DFT results

PdNiAuIn2 [P3m1] by HSE06 (remark: doubtful: it includes the strain energy of another functional's geometry) => E<sub>form</sub> -0.30 eV/atom
Nb<sub>2</sub>Mo<sub>2</sub>O<sub>11</sub> [R-3m], two-dimensional structure, 1 layer by PBEsol (remark: doubtful: it includes the strain energy of another functional's geometry) => E<sub>form</sub> -2.22 eV/atom
VSn<sub>2</sub>Se<sub>6</sub> [R-3] by LDA (remark: not the ground state; doubtful: it includes the strain energy of another functional's geometry) => E<sub>form</sub> -0.40 eV/atom
VCu2 [Cmcm] by OFR2 (remark: doubtful: it includes the strain energy of another functional's geometry) => E<sub>form</sub> 0.15 eV/atom
Sc<sub>2</sub>RuCo [P4/mmm] by optB86b-vdW (remark: doubtful: it includes the strain energy of another functional's geometry) => E<sub>form</sub> -0.47 eV/atom
BeAg2SnS4 [I-4] by SCAN (remark: doubtful: it includes the strain energy of another functional's geometry) => E<sub>form</sub> -0.54 eV/atom
CrMn<sub>2</sub>Ni [P4/mmm] by PBEsol (remark: doubtful) => E<sub>form</sub> 0.05 eV/atom
Cu<sub>4</sub>In<sub>2</sub>SnBi [Pmm2] by SG4 => E<sub>form</sub> 0.00 eV/atom
Y<sub>5</sub>ScP<sub>2</sub>As<sub>3</sub>Sb [Cm] by r²SCAN => E<sub>form</sub> -1.70 eV/atom
Cs2OsO2Cl4 [I4/mmm] by HSE06 => E<sub>form</sub> -1.38 eV/atom
Fe<sub>2</sub>ZnAl [I-4m2] by mBEEF (remark: doubtful: it includes the strain energy of another functional's geometry) => E<sub>form</sub> -0.16 eV/atom
TaIr<sub>8</sub> [I4/mmm] by PBEsol => E<sub>form</sub> -0.25 eV/atom
rocksaline MgMoN<sub>2</sub> by MS1 (remark: doubtful: it includes the strain energy of another functional's geometry) => E<sub>form</sub> -0.90 eV/atom
Fe<sub>4</sub>GaAl<sub>3</sub> [Pmmm] by BEEF-vdW (remark: doubtful: it includes the strain energy of another functional's geometry) => E<sub>form</sub> -0.25 eV/atom
MgTiCuIn [P4mm] by BLYP (remark: doubtful: it includes the strain energy of another functional's geometry) => E<sub>form</sub> -0.07 eV/atom
Ti<sub>3</sub>Co<sub>2</sub>RuSi<sub>3</sub> [Amm2] by r²SCAN => E<sub>form</sub> -0.79 eV/atom
Ti<sub>3</sub>Re<sub>8</sub>Al [P3m1] by MACE-MPA-0 (machine-learned potential) => E<sub>form</sub> -0.15 eV/atom
VSCl [C2/m], two-dimensional structure, 1 layer by rVV10 => E<sub>form</sub> -1.16 eV/atom
AgHg<sub>2</sub>AlS<sub>4</sub> [I-42m] by r²SCAN => E<sub>form</sub> -0.57 eV/atom
SrMgZn<sub>2</sub>F<sub>8</sub> [Cmmm] by PET-MAD-S 1.6 (machine-learned potential) => E<sub>form</sub> -3.26 eV/atom
Fe<sub>8</sub>GaSn<sub>5</sub>Ge<sub>2</sub> [I4/mmm] by MACE-MPA-0 (machine-learned potential) => E<sub>form</sub> 0.22 eV/atom
TaPtNiCu [I-4m2] by SevenNet-0 (machine-learned potential) => E<sub>form</sub> -0.37 eV/atom
Zn<sub>4</sub>Te<sub>3</sub>Se [I4mm] by r²SCAN+rVV10 => E<sub>form</sub> -0.45 eV/atom
AgAu<sub>5</sub>In<sub>2</sub> [C2] by r²SCAN => E<sub>form</sub> -0.13 eV/atom
Sc<sub>6</sub>PtSe<sub>5</sub> [C2/m] by HSE06 (remark: doubtful: it includes the strain energy of another functional's geometry) => E<sub>form</sub> -1.72 eV/atom
RuCo2Ag [P3m1] by rev-vdW-DF2 (remark: doubtful: it includes the strain energy of another functional's geometry) => E<sub>form</sub> 0.31 eV/atom
SnWMoSeS<sub>5</sub> [Cm] by r²SCAN+D3(BJ) => E<sub>form</sub> -0.60 eV/atom
K<sub>2</sub>TeIBr<sub>3</sub> [Fmm2] by r²SCAN => E<sub>form</sub> -1.32 eV/atom
Ga<sub>6</sub>AlBN<sub>4</sub>As<sub>4</sub> [P1] by PET-OMat-S (machine-learned potential) => E<sub>form</sub> -0.17 eV/atom
YCuSe<sub>2</sub> [P3m1] by PET-OMat-S (machine-learned potential) => E<sub>form</sub> -1.23 eV/atom
Mg<sub>2</sub>AuGaSe<sub>4</sub> [I-42m] by r²SCAN => E<sub>form</sub> -0.92 eV/atom
CrSb<sub>3</sub>Se<sub>8</sub> [R-3m] by revTPSS (remark: doubtful: it includes the strain energy of another functional's geometry) => E<sub>form</sub> -0.30 eV/atom